DFT results

Formula & Symmetry & System & Method & Density of states within about 0.2 eV of the Fermi level [states/eV per atom] \\
\hline
Ta$_{2}$Li & #11 & at the lattice parameters of Ta$_{2}$Cu & r2SCAN meta-GGA & 1.001 \\